Computed values

## Ga3Ir2Sr4 (C2/m)
r2SCAN results
electrons per atom (filled shells, Ir 5d): 8.3
band centre from the Fermi level (filled shells, Ir 5d): -2.42 eV
electrons per atom (filled shells, Ga 4s): 1.4
band centre from the Fermi level (filled shells, Ga 4s): -6.31 eV
electrons per atom (filled shells, Ga 4p): 2.6
band centre from the Fermi level (filled shells, Ga 4p): -2.44 eV

## Pb2P2O7 (P-1)
r2SCAN results
electron density of states mass: 1.0 m_e
effective density of conduction states at 300 K: 2.7e+19 per cm³
distance to the next conduction band: 0.11 eV
hole mass: 10 m_e
hole density of states mass: 10 m_e
effective density of valence states at 300 K: 8.3e+20 per cm³

## Ga2CuIr4Fe (P4/mmm)
r2SCAN results
colour CIELAB (L*): 77
colour CIELAB (a*): -1
colour CIELAB (b*): 0.00
colour CIELAB (C*): 1

## Sr2CrReO6 (Fm-3m)
r2SCAN+U results
sizes of spin moments (with spin-orbit coupling, Cr): 2.25 μB
sizes of spin moments (with spin-orbit coupling, Re): 0.82 μB
net spin moment (with spin-orbit coupling): 1.06 μB per formula unit

## Ga2InBa5 (I4/mcm)
r2SCAN results
mean Bader basin volume (Ba): 37.1 Å³
mean Bader basin volume (In): 69.5 Å³
mean Bader basin volume (Ga): 42.5 Å³

## NiMnSe2O8 (P-3m1)
r2SCAN+U results
hole mass (in the ab plane): 1.8 m_e
hole mass (along c): 3.8 m_e

## ZnBaO2 (Cmcm)
r2SCAN results
r2SCAN gap without the coupling: 2.82 eV

## BaS2C2N2 (C2/c)
r2SCAN results
electron mass (at 5° from a): 1.3 m_e
electron mass (along b): 3.1 m_e
electron mass (at 5° from the normal to the ab plane): 3.5 m_e